Ba2SrGa2O6 (space group I4/mmm) was studied in r²SCAN, where its average volume per atom equals 14.7 Å³ per atom.

V6O7F5 (space group C2) was studied in r²SCAN+U, where its average volume per atom equals 10.7 Å³ per atom.

Cu2SBr2 (space group C2/m) was studied in r²SCAN, where its average volume per atom equals 23.6 Å³ per atom.

ZrTi2AuN (space group P4/mmm) was studied in r²SCAN, where its average volume per atom equals 15.2 Å³ per atom.